Calculated properties

Compound & Case & Theory & Remark & Atomic spin population (Voronoi partitioning) [electrons] \\
\hline
baddeleyite-type HfO2 & barium-fluorine pair (Ba_Hf–F_O), charge 0, spin 1/2, on the O site with 3 Hf at a mean 2.08 Å, about C1 symmetry, nucleus: Hf with 7 O at 1.98 to 2.36 Å, 2.27 Å from the atom with the most spin & r2SCAN on HSE06 geometries & this charge is never the stable one & -0.012 \\